Simulation summary

CuMoFe2Pt4 (No. 123) (-0.75% biaxial strain in the (001) plane) was studied in TM, where its magnetization M equals 0.85 μB per atom.
CoNi2Ga (No. 123) (-3% biaxial strain in the (001) plane) was studied in r2SCAN, where its magnetization M equals 0.55 μB per atom.
Within PBEsol, Ti4TaCrSi4 (No. 156) is found to have a magnetization M of 0.11 μB per atom.
Ti3NbRu3Co (P4mm) was studied in HSE06, where its magnetization M equals 0.24 μB per atom.
Within PBEsol, CrAl8 (No. 139) is found to have a magnetization M of 0.26 μB per atom.
FeAg3F7 (No. 65) (+1.8% shear strain between [100] and [001]) was studied in HSE06, where its magnetization M equals 0.36 μB per atom.
Within LDA, MnCu4Zn5 (No. 123) is found to have a magnetization M of 0.23 μB per atom.
nickel phosphorus trisulfide (No. 12) was studied in mBJ, where its magnetization M equals 0.00 μB per atom.
Within r2SCAN, VAu4 (No. 12) (+1% biaxial strain in the (100) plane) is found to have a magnetization M of 0.00 μB per atom. Experimentally, unstrained VAu4 (phase not stated) has a saturation moment per atom of 0.166 μB (4.2 K, at 44 kOe, ordered by annealing under compression).
V3NiS6 (R-3) was studied in BEEF-vdW (remark: doubtful), where its magnetization M equals 0.30 μB per atom.
Within PBEsol, Sc3Ti3FeBiSb (P-62m) is found to have a magnetization M of 0.24 μB per atom.
rhombohedral europium oxyfluoride was studied in PBEsol, where its magnetization M equals 2.00 μB per atom.
La2FeNiO6 (R-3) was studied in MS-B86bl, where its magnetization M equals 0.40 μB per atom.
Ca3MnBi2O9 (No. 164) was studied in r2SCAN, where its magnetization M equals 0.22 μB per atom.
Within rev-vdW-DF2, CrMo2O8 (No. 164) is found to have a magnetization M of 0.18 μB per atom.
SrCoCdGa2 (P4/mmm) (on the lattice of SrCoZnGa2) was studied in LDA, where its magnetization M equals 0.00 μB per atom.
HfTiV2Se2Te6 (P1) (on the lattice of HfTiZr2Se2Te6) was studied in HISS, where its magnetization M equals 0.30 μB per atom.
Cs2VI5Br (No. 107) was studied in r2SCAN (remark: doubtful: the smearing may have much effect on the result), where its magnetization M equals 0.11 μB per atom.
Within OFR2, CeAu4ZnGa (No. 119) is found to have a magnetization M of 0.12 μB per atom.
FeCo2InN (No. 123) was studied in rMGGAC, where its magnetization M equals 0.80 μB per atom.
Within HSE06, WFeRu6 (No. 123) (remark: not the ground state) is found to have a magnetization M of 0.49 μB per atom.
Mn2Co3Ge (P-3m1) was studied in SCAN, where its magnetization M equals 1.50 μB per atom.
AgCr4MnSe8 (No. 216) was studied in r2SCAN, where its magnetization M equals 1.14 μB per atom.
Co5Ni (No. 65) (-0.8% uniaxial strain along [100]) was studied in PBEsol, where its magnetization M equals 1.45 μB per atom.